DFT results

| compound | space group | case | functional | remark | result |
|---|---|---|---|---|---|
| orthorhombic Nb5B6(010)/monoclinic lanthanum oxyorthosilicate (010) Schottky contact, lattice match 2 | - | - | r²SCAN+rVV10 with HSE06 band edges | this method failed a lab check: a barrier's change between two metals on one substrate | ΦBn 1.28 eV; ΦBp 4.96 eV |
| cubic iron(110)/cubic lead selenide (110) | - | - | r²SCAN+rVV10 | - | shortest nearest-neighbour distance across the interface 2.36 Å; interface dipole Δ 0.756 eV |
| Im-3m Nb(100) on I-42d CuGaS2(103), fit 3 | - | - | r²SCAN+rVV10 | this method failed a lab check: work of separation | ideal work of separation 3.70 J m-2 |
| Pm-3m MgPd(100) on P-3m1 CaMg2Bi2(0001) | - | - | r²SCAN+rVV10 | this method failed a lab check: work of separation | ideal work of separation 1.99 J m-2 |
| NdNiGe3 | Cmmm | partner: Ru(0001), face: (0 1 0) | r2SCAN meta-GGA | - | work of adhesion at the interface with Ru(0001) calculated with the r2SCAN functional 3.73 J m-2; adhesion-to-cohesion ratio for contact with ruthenium (0001) at the r²SCAN level 0.663; specific interfacial energy in contact with ruthenium (0001) using the r2SCAN functional 0.82 J m-2 |
| cubic YbPd(111)/hexagonal boron nitride (0001) Schottky contact | - | - | r²SCAN+rVV10 with HSE06 band edges | this method failed a lab check: a barrier's change between two metals on one substrate | ΦBn 1.70 eV; ΦBp 3.81 eV |
| VSi | P213 | - | r2SCAN meta-GGA | - | crystallographic density Dx 5.02 g cm⁻³; formation energy with respect to competing phases 104 meV/atom; cohesive energy 5.12 eV atom⁻¹; DOS at the Fermi level 0.42 per eV per atom |
| tetragonal hafnium dihydride (101)/tetragonal AgYTe2(100) | - | - | r²SCAN+rVV10 | this method failed a lab check: work of separation | ideal work of separation 1.06 J m-2 |